First-principles data

We ran r²SCAN on BaAlF5 in Cmcm, orthorhombic and found that its calculated minimum direct energy gap is 8.20 eV.